DFT (r2SCAN) gives an unsupported 0.73-nm-thick nanosheet with (100) faces, made of AlPt (space group P2$_1$3) (thickness 6 atomic layers, two mixed Al/Pt surfaces, each cut 0.92 Å above the underlying Al/Pt layer) (remark: not checked against measurements) a per-atom excess energy E$_{exc}$ vs. bulk (0 K) of 0.379 eV atom⁻¹ and an excess energy normalized by the nominal surface area at 0 K of 1.53 J m-2.
RPBE on rescaled r²SCAN geometries predicts that a free-standing 0.59 nm diameter [111] nanowire of Al (space group Fm-3m) (12 atoms per repeat) (remark: not checked against measurements; partly reconstructed from the ideal cut) has a per-atom excess energy E$_{exc}$ vs. bulk (0 K) of 0.633 eV atom⁻¹ and an excess energy normalized by the nominal surface area at 0 K of 0.91 J m-2.
DFT (r2SCAN) predicts that a free-standing 1.71 nm thick (0001) film of Ru (space group P63/mmc) (8 atomic layers) (remark: not checked against measurements) has a per-atom excess energy E$_{exc}$ vs. bulk (0 K) of 0.281 eV atom⁻¹ and an excess energy normalized by the nominal surface area at 0 K of 2.84 J m-2.
DFT (r2SCAN) predicts that an unsupported Ø 1.26 nm nanowire with [110] axial orientation, made of MoSi$_2$ (space group I4/mmm) (42 atoms per unit cell, composition Mo$_{14}$Si$_{28}$) (remark: not checked against measurements; magnetic here, unlike the bulk, perhaps spuriously) has a per-atom excess energy E$_{exc}$ vs. bulk (0 K) of 0.647 eV atom⁻¹ and an excess energy normalized by the nominal surface area at 0 K of 2.44 J m-2.